Q: What does PBEsol give for Na2AlI3 (No. 71)?
A: The static dielectric constant κ is 19.9.

Task: estimate the r2SCAN+D3(BJ)-ATM result for CsRbAu2F8 (No. 44).
Answer: static dielectric constant κ 5.5